At the HSE06 level, CaSeF (C2/m, no. 12) shows a formation energy from the elements of -2.57 eV/atom.
At the mBEEF level, Ca8Pd5AuZn2 (Fmm2, no. 42) (Fmm2 atomic arrangement with 50% mixed pairs) (remark: doubtful: it includes the strain energy of another functional's geometry) shows a formation energy from the elements of -0.64 eV/atom.
At the HSE06 level, BaCu2GeS4 (I-42m, no. 121) shows a formation energy from the elements of -0.92 eV/atom.
At the LDA level, SbNO2H6 (Cmmm) (remark: doubtful: it includes the strain energy of another functional's geometry) shows a formation energy from the elements of 0.34 eV/atom.
At the MACE-MPA-0 (machine-learned potential) level, Mg4La4BiSb3O2 (Amm2, no. 38) shows a formation energy from the elements of -1.38 eV/atom.
At the PBEsol level, Pr2ZrO2 (I4/mmm, no. 139) (remark: doubtful: the cells may be in different spin or electronic states, so their differences needn't come from the stated change) shows a formation energy from the elements of -1.90 eV/atom.
According to optB88-vdW, LaIrGa2 (Cmcm, no. 63) (remark: doubtful: it includes the strain energy of another functional's geometry) has a formation energy from the elements of -0.71 eV/atom.
At the AM05 level, Ge3SnSe2Te2 (P4/mmm, no. 123) (remark: doubtful: it includes the strain energy of another functional's geometry) shows a formation energy from the elements of -0.17 eV/atom.
According to PET-MAD-S 1.6+D3(BJ) (machine-learned potential), C6H22Cl4N2Sn (P-1) has a formation energy from the elements of -0.38 eV/atom.
At the r2SCAN+D4 level, CsBe4Bi3 (P4/mmm, no. 123) shows a formation energy from the elements of 0.23 eV/atom.
According to revTPSS, Li3La3Pd2PtSi3 (Imm2, no. 44) (remark: doubtful: it includes the strain energy of another functional's geometry) has a formation energy from the elements of -0.60 eV/atom.
According to PET-OMat-S (machine-learned potential), Ti2MoTe6 (P-6m2, no. 187) (remark: doubtful: it includes the strain energy of another functional's geometry) has a formation energy from the elements of -0.48 eV/atom.